{"compound": "bare IrO2(110)", "system": "etch step ClF3(g) → ClF (near the surface, with no covalent bond to it) + 2 F (each on 1 Ir) (ClF3 breaking its Cl-F bond), 1.20 nm² cell", "method": "rev-vdW-DF2//r2SCAN+rVV10", "remark": "not checked against measurements; a structure isn't fully relaxed; its electronic state is in doubt", "reaction energy relative to the separated reactants [eV]": -4.76}
{"compound": "monoclinic hafnium oxide", "space_group": "P2_1/c, #14", "system": "Ru-on-Hf substitution, charge -1, spin 1/2, about C1 symmetry, nucleus: O with 3 Hf at 2.08 to 2.13 Å, 2.66 Å from the atom with the most spin", "method": "r2SCAN on HSE06 geometries", "remark": "in a test radical the isotropic part was over 25% off the all-electron value", "isotropic hyperfine parameter a for ¹⁷O [MHz]": -28.7, "oxygen-17 anisotropic hyperfine constant b, defined by A∥ = a + 2b [MHz]": -7.57}